vdW-DF-C09 gives MoMgN2 (No. 194) (+1% uniaxial strain along [0001]) a calculated band gap of 0.9 eV.